Computed values

zinc disulfide (space group Pa-3) by HSE => calculated minimum direct energy gap 2.86 eV
Cd(OH)Cl (space group P63mc) by r2SCAN+rVV10, averaged at 300 K => direction-averaged hole mass 2.16 mₑ